Simulation summary

Q: What does r2SCAN+rVV10 give for a parallel bilayer of MgCl2 on SnS2 with its upper layer shifted 5/6 of the cell's long diagonal from AbC CaB stacking (sites lettered from the bottom, anions in capitals, strained to a common lattice, AbC AbC is at 1/3) (remark: not checked against measurements)?
A: The stacking energy relative to AbC AbC is 33.38 meV per unit cell, the perpendicular distance between facing atomic planes of neighbouring layers is 3.491 angstrom and the ΔV (top vacuum − bottom vacuum) is 51.3 mV.

Task: estimate the optB86b-vdW result for a parallel bilayer of CdI2-type ZnI2 midway between AbC AbC and AbC BcA stacking (sites lettered from the bottom, anions in capitals) (remark: not checked against measurements; sensitive to the choice of valence shells).
Answer: stacking energy relative to AbC AbC 17.48 meV per unit cell and perpendicular distance between facing atomic planes of neighbouring layers 3.622 angstrom

Task: estimate the DFT-LDA result for CdCl₂ on SnSe₂, parallel, at the midpoint between AbC AbC and AbC BcA stacking (sites lettered from the bottom, anions in capitals, strained to a common lattice) (remark: not checked against measurements).
Answer: stacking energy relative to AbC AbC 14.63 meV per unit cell, perpendicular distance between facing atomic planes of neighbouring layers 3.089 angstrom and ΔV (top vacuum − bottom vacuum) 86.9 mV